PBEsol gives a neutral sulfur-site vacancy in NpS (Pm$\bar{3}$m, cubic) (cell size N$_{atoms}$ = 32) a density of states within about 0.4 eV of the Fermi energy of 2.378 states/eV per atom, a near-E$_{F}$ spin polarization of 81.54 %, a total spin moment m$_{s}$ of the cell of 73.02 μB and a maximum site-projected spin moment of 3.802 μB.
LDA gives Hf3Ti3Mo2N8 (P2/m) a density of states within about 0.4 eV of the Fermi energy of 0.486 states/eV per atom.
r2SCAN+SOC predicts that MgLu2B6 (P6/mmm) has a formation enthalpy of -0.6 eV/atom.
HISS gives a Ba$_{3}$MgAg$_{2}$(110) slab (P4/mmm, tetragonal) (slab thickness = 5.7 Å) (remark: doubtful: it includes the strain energy of another functional's geometry) a specific surface energy of 0.3 J/m^2.
r²SCAN predicts that a ZrRuNiIn(110) slab (F$\bar{4}$3m, cubic) (slab thickness = 6.7 Å) has a specific surface energy of 1.7 J/m^2.
PBEsol predicts that Zn substituting for Al (site 5 of 5) in La2AuAl7 (C222) (1 in 21) has a density of states within about 0.4 eV of the Fermi energy of 0.323 states/eV per atom.
vdW-DF3-opt2 gives the (11-20) surface of InGa4Bi (P6/mmm) (7.1 Å film) a work function Φ of 4.2 eV.
HSE06 gives a (11$\bar{2}$0)-oriented slab of LiCeCu$_{2}$P$_{2}$ (ca. 8 Å thick, outermost cerium exchanged for lutetium) (remark: doubtful) a calculated band-gap energy of 0.5 eV.
r²SCAN gives Si substituting for C in Hf3Zr2CN4 (I4mm) (1 in 5) a density of states within about 0.4 eV of the Fermi energy of 0.272 states/eV per atom.
optPBE-vdW predicts that Ti$_{6}$Mo$_{2}$AlCo$_{3}$ (Cmmm, orthorhombic) (remark: doubtful: it includes the strain energy of another functional's geometry) has a formation enthalpy of -0.3 eV/atom.
r²SCAN gives a LaYCu$_{2}$Si$_{2}$(11$\bar{2}$0) slab (P$\bar{3}$m1, trigonal) (slab thickness = 8.3 Å) (remark: doubtful: the cells may differ in a second way, such as a distortion that only some of them made, so their differences needn't come from the stated change) a work function Φ of 3.5 eV.
r²SCAN predicts that a neutral iridium-site vacancy (4-fold site) in Y$_{2}$Ir$_{3}$CoGa$_{4}$ (P$\bar{4}$m2, tetragonal) (30-atom simulation cell, with respect to the elemental phases) has a formation energy of 1.4 eV.
DD-r2SCANH predicts that Ge substituting for Si in Ba2SiO4 (P21/m) (1 in 8) has a calculated maximum gap around the Fermi energy of 7.676 eV and a calculated energy gap between occupied and unoccupied states of 7.676 eV.
r2SCAN+SOC gives Heusler ScPd2Sn (Fm-3m) a density of states within about 0.4 eV of the Fermi energy of 0.453 states/eV per atom.
PBEsol gives a Zr$_{4}$Ta$_{2}$C$_{5}$(010) slab (C2/m, monoclinic) (slab thickness = 9.7 Å) a specific surface energy of 4.1 J/m^2.
HSE06 predicts that a K$_{2}$HgGeSe$_{4}$(100) slab (I$\bar{4}$2m, tetragonal) (slab thickness = 4.0 Å) has a calculated band-gap energy of 2.8 eV.